DFT results

[strained cells' levels (r2SCAN, without spin-orbit coupling)] Ag2PdO2 [Immm], temperature: 300, bands: hse06, carriers: electrons, doping: 19: deformation potential constant E1 for electrons = 3.9 eV
[strained cells' levels (r2SCAN, without spin-orbit coupling)] ZnMgAsI [R-3m], temperature: 900, bands: hse06, carriers: electrons, doping: 19: deformation potential constant E1 for electrons = 3.1 eV
[strained cells' levels (r2SCAN, without spin-orbit coupling)] PbSn3Se4 [Pm], temperature: 900, bands: hse06, carriers: electrons, doping: 19: deformation potential constant E1 for electrons = 3.5 eV
[strained cells' levels (r2SCAN, without spin-orbit coupling)] Zn2SrAs2 [P-3m1], temperature: 600, bands: hse06, carriers: electrons, doping: 19: deformation potential constant E1 for electrons = 6.0 eV